DFT results

We ran r2SCAN on an O vacancy with added NH near the interface of orthorhombic Hf0.5Zr0.5O2(100) on amorphous SiO2 (0.3 Å into the orthorhombic Hf0.5Zr0.5O2 from interface 1) (remark: one site in one model; the passivant doesn't stay bonded at the defect; the defect moves or rebonds away from this site; includes a wider rearrangement of the stack; its depth differs with its charge; the same calculation in HSE06 missed its lab check) and found that its transition level above valence band of orthorhombic Hf0.5Zr0.5O2 (+5/+4) is 0.58 eV and its transition level above valence band of orthorhombic Hf0.5Zr0.5O2 (+4/0) is 1.06 eV.
We ran r2SCAN on H interstitial near the o-Hf0.5Zr0.5O2(100)/a-Al2O3 interface (1.4 Å into the orthorhombic Hf0.5Zr0.5O2 from interface 1, bonded to 1 O + 1 Zr at charge +1, bonded to 2 Hf + 1 Zr at charge -2) (remark: one site in one model; one charge is only metastable; the H stays a proton, with its electrons on the stack's own atoms; the same calculation in HSE06 missed its lab check) and found that its transition level above valence band of orthorhombic Hf0.5Zr0.5O2 (+1/0) is 4.51 eV.